DFT results

The (100) surface plane of W4MoSi10 (space group C2/m) (8.3-Å-thick slab) was studied in HSE06 hybrid DFT (remark: doubtful: it includes the strain energy of another functional's geometry), where its γ_surf equals 2.80 J/m^2.
The (110) surface of LiAlSe2 (space group I-42d) (8.3 Å film) was studied in LAK (remark: doubtful: it includes the strain energy of another functional's geometry), where its γ_surf equals 0.58 J/m^2.